{"compound": "CuTcO4", "space_group": "I-4", "system": "(112) surface", "method": "r2SCAN+rVV10", "surface energy γ [J m-2]": 0.3}